First-principles data

Formula  System  Functional  Remark  Result
S on O's site near the interface of amorphous Al2O3 on monolayer MoS2  1.0 Å into the amorphous Al2O3 from interface 1, at a site bonded to 3 Al, Fermi level at the VBM of monolayer MoS2, against orthorhombic S8 and O2 molecules  HISS  one site in one model; includes a wider rearrangement of the stack; not converged with the cell's size; not checked against measurements  formation energy (charge +2) 1.69 eV; formation energy (charge +1) 2.65 eV
N on O's site in amorphous In-Ga-Zn oxide (In:Ga:Zn = 1:4:1)  at an O site originally bonded to Ga at 1.81 Å, Ga at 1.93 Å, Ga at 1.94 Å, Fermi level at the conduction band minimum, against ½N2 and ½O2  HSE06 (relaxed in HSE06)  a learned potential made the glass; not checked against measurements, and a related check on crystals missed; one site in one model; includes a lasting rearrangement of the glass  formation energy (charge -1) 2.91 eV
AlH(Me-amd) adsorbed on Al-terminated RuAl(100)  Me-amd: N,N'-dimethylacetamidinate  optB88-vdW//rev-vdW-DF2  the same calculation in rev-vdW-DF2 missed its lab check; some starts fell apart, so it may be short-lived  formation energy (against Al(s), CH4(g), NH3(g) and H2(g)) 2.11 eV
Ir(cyclo[C(CH2)CHCHCHCH]) adspecies on the (111) surface of iridium  -  rev-vdW-DF2  this method missed its lab check  formation energy (against Ir(s), CH4(g) and H2(g)) 5.86 eV
Al(N(CH3)2)Cl on the Al/Ir-terminated IrAl(110) surface  -  optB88-vdW//rev-vdW-DF2  the same calculation in rev-vdW-DF2 missed its lab check  formation energy (against Al(s), CH4(g), NH3(g), HCl(g) and H2(g)) -2.35 eV
amorphous In-Ga-O (In:Ga = 3:1) containing one interstitial N2 molecule  adjacent to a void, where the 0 charge state is an intact N2 molecule with one N coordinated to no cation and the other to In at 2.51 Å, EF at the conduction band edge, with respect to gaseous N2  DD-PBE0  a learned potential made the glass; not checked against measurements; without dispersion; one site in one model  formation energy (charge 0) 1.39 eV
atomic Ni surface species on the Si-terminated (111) face of NiSi2  -  optB88-vdW//rev-vdW-DF2  the same calculation in rev-vdW-DF2 missed its lab check  formation energy (against Ni(s)) -0.23 eV
F_O defect in a-Ga-Zn-O (Ga/Zn = 2/1)  O site, pre-defect bonds to Ga of 1.89/1.93/1.96 Å, EF = EC, vs. ½F2 and ½O2  r2SCAN  a learned potential made the glass; not checked against measurements; one site in one model; includes a lasting rearrangement of the glass  formation energy (charge -1) -0.32 eV
Ta(N(CH3)2)4(NH2) adsorbed on N-terminated ε-TaN(10-11)  -  RPBE//rev-vdW-DF2  the same calculation in rev-vdW-DF2 missed its lab check; some starts fell apart, so it may be short-lived  formation energy (against Ta(s), CH4(g), NH3(g) and H2(g)) 8.16 eV
a-Ga-Zn-O (Ga:Zn = 1:2) containing an Cl_i defect  at a site where it relaxes in charge state -1 to a chloride ion with Cl–Zn bond lengths of 2.34, 2.39 and 2.55 Å, Fermi level at the CBM, relative to ½Cl2  HISS  a learned potential made the glass; not checked against measurements; one site in one model  formation energy (charge -1) -1.80 eV
Mo(CO)2 adsorbed on Mo(110) precovered with 8.9 CO per nm²  1.12 nm² cell  r²SCAN+rVV10//rev-vdW-DF2  the same calculation in rev-vdW-DF2 missed its lab check on clean surfaces; an adsorbed state may be short-lived  formation energy (against Mo(s), CH4(g), H2O(g) and H2(g)) 3.37 eV; change in adsorption energy from the clean surface (positive if weaker) 1.09 eV
CHCCHCHCC adsorbed on Si-terminated IrSi(011) (axes b < a < c)  -  RPBE//rev-vdW-DF2  the same calculation in rev-vdW-DF2 missed its lab check  formation energy (against CH4(g) and H2(g)) 10.31 eV
H_i close to the Si(111)–SiO2 boundary  5.3 Å into the amorphous SiO2 from interface 2, bonded to 1 O at charge +1, bonded to 1 Si at charge -1, Fermi level at the VBM of Si, against H2 molecules  HISS  one site in one model; not checked against measurements  formation energy (charge +1) 0.74 eV; formation energy (charge 0) 2.38 eV; formation energy (charge -1) 3.54 eV
tmm adsorbed on Ru/Si-terminated CsCl-type RuSi(110)  tmm: trimethylenemethane  rev-vdW-DF2  this method missed its lab check  formation energy (against CH4(g) and H2(g)) 3.47 eV
near-interfacial nitrogen vacancy in the Al2O3/GaN(0001) system  1.5 Å into the GaN from interface 1, the Ga face, (0001), of GaN against Al2O3, at a site bonded to 4 Ga, Fermi level at the VBM of GaN, against N2 molecules  HSE06  one site in one model; not checked against measurements  formation energy (charge 0) 4.01 eV; formation energy (charge -1) 6.75 eV
a-In-Zn-O (In:Zn = 1:1) containing an O_i defect  at a site where it rests at charge 0 as a peroxide ion, with O bonded to Zn at 2.04 Å, In at 2.21 Å, Zn at 2.27 Å, and O bonded to Zn at 2.07 Å, In at 2.17 Å, Zn at 2.28 Å, Fermi level at the conduction band minimum, against ½O2  HSE06 (relaxed in HSE06)  a learned potential made the glass; not checked against measurements, and a related check on crystals missed; one site in one model  formation energy (charge 0) 0.63 eV; formation energy (charge -1) 0.33 eV; formation energy (charge -2) -0.37 eV
RuO(C2H4)F3 adsorbed on Ru(0001)  -  optB88-vdW//rev-vdW-DF2  the same calculation in rev-vdW-DF2 missed its lab check  formation energy (against Ru(s), CH4(g), HF(g), H2O(g) and H2(g)) 1.17 eV
CH3CH(CH3)NH adsorbed on Ni/Si-terminated NiSi(111)  -  RPBE//rev-vdW-DF2  the same calculation in rev-vdW-DF2 missed its lab check  formation energy (against CH4(g), NH3(g) and H2(g)) 1.97 eV
atomic Si adsorbed on Si/Ti-terminated Ti5Si3(0001)  -  RPBE//rev-vdW-DF2  the same calculation in rev-vdW-DF2 missed its lab check; the program warned about an electronic state  formation energy (against SiH4(g) and H2(g)) -0.10 eV
Al(CH3)I on Al/Sc-terminated Al3Sc(111)  -  RPBE//rev-vdW-DF2  the same calculation in rev-vdW-DF2 missed its lab check  formation energy (against Al(s), CH4(g), HI(g) and H2(g)) -1.09 eV
SiHCl2 surface species on a Mo3Si(110) slab with silicon termination  -  r²SCAN+rVV10//rev-vdW-DF2  the same calculation in rev-vdW-DF2 missed its lab check  formation energy (against HCl(g), SiH4(g) and H2(g)) -2.90 eV
Mo(NH2)(CO) on β-Mo2N(001) with both Mo and N atoms in the terminating layer  -  r²SCAN+rVV10//rev-vdW-DF2  the same calculation in rev-vdW-DF2 missed its lab check  formation energy (against Mo(s), CH4(g), H2O(g), NH3(g) and H2(g)) 0.98 eV
Pt(cyclo[CCHCHCHCH]) adsorbed on Si-terminated PtSi(011) (axes b < a < c)  -  rev-vdW-DF2  this method missed its lab check  formation energy (against Pt(s), CH4(g) and H2(g)) 5.28 eV
Ta(CH3)Cl4 surface species on an Al3Ta(110) slab with aluminum termination  -  rev-vdW-DF2  this method missed its lab check  formation energy (against Ta(s), CH4(g), HCl(g) and H2(g)) -4.45 eV
two H trapped at one O vacancy in amorphous In–Ga–Zn–O with an In:Ga:Zn cation ratio of 2:3:1  averaged over sites, EF = CBM, ½O2 and ½H2 references  HISS  a learned potential made the glass; not checked against measurements  formation energy (charge +2) 3.95 eV; formation energy (charge 0) 4.17 eV
SiBr* on the Si-terminated hexagonal MoSi2(10-11) surface  -  rev-vdW-DF2  this method missed its lab check  formation energy (against SiH4(g), HBr(g) and H2(g)) -1.80 eV
one added water molecule (whole or as two hydroxyls) in amorphous In-Zn oxide (In:Zn = 1:5)  mean over sites beside voids, Fermi level at the conduction band minimum, against water vapour  HSE06  a learned potential made the glass; not checked against measurements, and a related check on crystals missed; without dispersion  formation energy (charge 0, as two hydroxyls) -0.97 eV; formation energy (charge 0, as a whole molecule) -0.03 eV
BC* on Rh(211)  -  rev-vdW-DF2  this method missed its lab check  formation energy (against BH3(g), CH4(g) and H2(g)) -0.43 eV
CNH adsorbed on Al/Co-terminated CoAl(110)  -  rev-vdW-DF2  this method missed its lab check  formation energy (against CH4(g), NH3(g) and H2(g)) 1.35 eV
CH3N(CH3)CH2CHN(CH3)CH3 on Al/Ni-terminated NiAl(110)  -  r²SCAN+rVV10//rev-vdW-DF2  the same calculation in rev-vdW-DF2 missed its lab check  formation energy (against CH4(g), NH3(g) and H2(g)) 5.45 eV
CNH surface species on a TaSi2(10-12) slab with silicon termination  -  RPBE//rev-vdW-DF2  the same calculation in rev-vdW-DF2 missed its lab check  formation energy (against CH4(g), NH3(g) and H2(g)) 2.05 eV
an O vacancy holding two H in amorphous In-Ga-Zn oxide (In:Ga:Zn = 10:1:1)  mean over sites, Fermi level at the conduction band minimum, against ½O2 and ½H2  HISS  a learned potential made the glass; not checked against measurements  formation energy (charge +2) 2.60 eV; formation energy (charge 0) 3.98 eV